First-principles data

Rh(100) + 0.9 Br/nm² (adsorbed on the bare surface), reaction Br(g) → Br(surface), 1.15 nm² cell | RPBE//r²SCAN+rVV10 (remark: r2SCAN+rVV10 missed its lab check) | mean reaction energy (from zero up to this coverage): -2.99 eV